First-principles data

Calculations on orthorhombic Be2 O1 Te1 in Cmmm with r2SCAN (remark: doubtful: the cell and its end members may not have kept one structure) yield an enthalpy of mixing ΔH_mix from the P42/mnm end members BeO and BeTe of 446.3 meV/atom.